monoclinic HfO2 (space group P21/c), N on O's site next to Ti on Hf's site, charge +2, at a 3-fold site of O, C1 symmetry
functional: r2SCAN
bond length r(N–O) in the defect centre: 1.380 Å
net μ_spin: 1 μB

Rh_4/β-Si3N4(10-10), NH2 density 4.5 nm⁻², NH density 4.5 nm⁻², lowest-energy geometry found, no chemical reaction with the support
functional: r2SCAN+rVV10
remark: this method missed its lab check; an atom lies within the surface; may include a change of the surface itself; the program warned about an electronic state
ΔE for detaching one adatom to infinite separation on the surface: 2.33 eV

bond scission of adsorbed CH3CH2C(O)CCCHCHCH that gives CH3CH2C(O)CCCHCHC* and H* on molybdenum (321)
functional: optB88-vdW//rev-vdW-DF2
remark: not checked against measurements
energy of reaction with all species adsorbed separately: -0.56 eV

p-OSG (SiCOH) with 2 CH3 per 3 Si (cell composition Si27C18O45H54), reaction Si-CH3 + H2 → Si-H + CH4 of one molecule with one Si-CH3 bond, scission of a representative 1.83 Å bond, with 3 O and 1 C around the attacked silicon and 3 H and 1 Si around the leaving carbon, whose other bonds lie 110°, 110° and 112° from it
functional: PBE0-D3(BJ) on r2SCAN+rVV10 geometries
remark: not checked against measurements; the glass is a bond-switching model
energy of the molecular precursor state relative to the gas-phase molecule plus the empty glass: -0.11 eV

reaction Co(CH2CHCH2)(CO)3(g) → Co(s) + 1/2 C2H4(g) + C2H2(g) + 3 CO(g) + 1/2 H2(g)
functional: optB88-vdW//rev-vdW-DF2
remark: this method missed its lab check, putting depositions too far uphill
electronic energy of reaction: 4.75 eV
Gibbs free energy of reaction at 200 °C and 1 bar partial pressure of each gas: 1.62 eV
Gibbs free energy of reaction at 300 °C and 1 bar partial pressure of each gas: 1.05 eV
Gibbs free energy of reaction at 400 °C and 1 bar partial pressure of each gas: 0.48 eV

Re (space group P63/mmc), vacancy-assisted ruthenium migration, occupying the Re lattice site, associated with a missing Re atom
functional: optB86b-vdW on r2SCAN geometries
remark: the same calculation in r2SCAN missed its lab check on differences between solutes
E_a for diffusion, equilibrium c_v: 5.21 eV
Q at fixed vacancy concentration: 1.88 eV

the gas-phase ion-pair formation e⁻ + BH2Br → BH2⁺ + Br⁻ + e⁻
functional: CCSD(T)//ωB97X-D3(BJ)
remark: not checked against measurements
minimum energy thermochemically required for the reaction at 0 K: 9.47 eV

hydroxylated α-cristobalite SiO2(101) (single silanols, 4.9 OH/nm²), C atom (in C9H27N3Sn; bonded to 3 H and C; one of 2 alike) of reacted Sn(iPr)(NMe2)3 (turned into C9H27N3Sn (with H2 from the slab, on O)), coverage = 0.61/nm2
functional: r2SCAN on r2SCAN+rVV10 geometries
remark: other products may be lower
ground-state Bader charge of C: 0.03 e
net Bader charge of the core-ionized carbon atom, core-hole charge included: -1.13 e
adsorbate Bader electron gain in the core-hole state (overstates charge transfer): 0.07
range (max − min) of C 1s shifts over like atoms in the initial-state approximation: 0.32 eV

Pt(MeCp)Me3 adsorbed on hydroxylated rutile SnO2(110), with 4.7 terminal OH and 4.7 bridging OH per nm², adsorbed without dissociation, 0.78/nm²
functional: r2SCAN+rVV10
remark: the gap nearly closes, so it's sensitive to the cell and method
adsorbate net charge from Bader analysis: 0.04 e
VL shift upon adsorption: -0.12 eV

Si, Ge(Si)–Si(i) center, charge -1, spin 1/2, about Cs symmetry, nucleus: Si with 4 Si at 2.35 to 2.47 Å and 1 Ge at 2.53 Å, 2.53 Å from the atom with the most spin, mean of 2 alike
functional: HSE06
remark: probably depends on the cell's size; sensitive to the k-mesh
integrated spin magnetization in the atom's Voronoi volume: 0.019 electrons
s contribution to the site's PAW-sphere spin magnetisation: -0.002 electrons
p-projected spin magnetization within the atom's PAW sphere: -0.007 electrons
d contribution to the site's PAW-sphere spin magnetisation: 0.008 electrons

HfZrO4 (space group Cmmm), Er(Hf)
functional: HSE06
nearest-neighbor Er-O distance (charge state +1): 2.10 Å
off-centre displacement of the Er atom at charge +1: 0.40 Å
nearest-neighbor Er-O distance (charge state 0): 2.16 Å
off-centre displacement of the Er atom at charge 0: 0.14 Å
nearest-neighbor Er-O distance (charge state -1): 2.21 Å
off-centre displacement of the Er atom at charge -1: 0.01 Å

zinc-blende BP, Sb(B), q = +2, defect density 1×10²⁰ cm⁻³, without phonon-carrier scattering
functional: r2SCAN + T-matrix and Boltzmann transport
remark: this method missed its lab check on dopants that give free carriers
average defect scattering rate of 1.5 THz phonons from the force-constant difference alone: 0.028 ns⁻¹
average defect scattering rate of 2 THz phonons from the force-constant difference alone: 0.091 ns⁻¹
average defect scattering rate of 3 THz phonons from the force-constant difference alone: 0.52 ns⁻¹
average defect scattering rate of 4 THz phonons from the force-constant difference alone: 2.0 ns⁻¹
average defect scattering rate of 6 THz phonons from the force-constant difference alone: 29 ns⁻¹
average defect scattering rate of 8 THz phonons from the force-constant difference alone: 120 ns⁻¹

a-InGaZnO4 cooled at a rate of 270 × 10¹² K/s, O atom (neighbours Ga at 1.87 Å (which has 3 O), In at 2.09 Å (5 O), In at 2.13 Å (6 O); 2.33 Å from the defect) at an O vacancy (charge +1; the missing O was bonded to 2 In and 1 Ga; nearest metals Ga at 1.3 Å, In at 2.3 Å, In at 3.0 Å, Zn at 3.1 Å and Zn at 3.6 Å)
functional: LAK on r2SCAN geometries
remark: a learned potential made the glass; it may ionize in a larger cell; this form is never the stable one in HSE06
atomic s spin population ρ_s in the PAW sphere: 0.007 electrons
p-projected spin density integrated over the atomic PAW sphere: 0.040 electrons

perovskite SrZrO3 with 6 Ca for Sr in 8 formula units, one quasi-random cell, stress-free, space group P21/m, pseudocubic axes a ≤ b ≤ c, single domain at 0 K and fixed strain
functional: LDA
remark: the same calculation in r2SCAN+rVV10 missed its lab check
average static dielectric constant: 34.5
ε_a(0): 44.8
static dielectric constant along b: 31.7
static relative permittivity along the c axis: 26.9

Si36N22C28H54 model of a-SiCN:H at 39 at% H, one CO2 molecule, in the ring of 13 Si, 10 C and 3 N atoms forming one cell's bottleneck, centered 1.98 Å from the closest atom of the undeformed glass, with a closest contact of 2.27 Å between O and H
functional: r2SCAN+rVV10
remark: not checked against measurements; the glass is a bond-switching model; for the intact gas, which may also react with the glass
activation energy of permeability (peak of the lowest-barrier path across the glass, gas-phase reference): 0.18 eV
overall diffusion barrier along the optimal minimum-energy path (MEP) through the glass, referenced to the lowest-energy site: 0.66 eV
ZPE correction to the permeation barrier: 0.03 eV

layered hexagonal GaN co-doped with 8.33 cat% Ca and 8.33 cat% Zr, held flat, unstressed, disorder represented by a single Ga40Ca4Zr4N48 quasirandom cell
functional: r2SCAN+rVV10
effective coordination number (ECN) of N: 3.6
average length of bonds to N: 1.989 Å